We ran LAK on r2SCAN geometries on an O atom (neighbours Zn at 1.84 Å (which has 3 O), Ga at 1.85 Å (4 O), Zn at 1.89 Å (3 O); 2.8 Å from the defect) at an O vacancy (charge +2; the missing O was bonded to 1 In and 3 Zn; nearest metals In at 2.2 Å, Zn at 2.3 Å, Zn at 2.4 Å, Zn at 2.5 Å and Ga at 3.6 Å) in low-density a-InGaZnO4 (ρ = 5.24 g/cm³) (remark: such values missed their lab check; a learned potential made the glass; includes a lasting rearrangement of the glass) and found that its electric quadrupole coupling constant C_Q of the O-17 nucleus is 4.76 MHz and its electric-field-gradient (EFG) asymmetry η is 0.51.